First-principles data

| Crystal | Space group | Method | Remark | Energy per atom referenced to the Pm-3m structure [meV/atom] |
|---|---|---|---|---|
| PuSb | P4/mmm | HSE06 | doubtful: it includes the strain energy of another functional's geometry | -28.65 |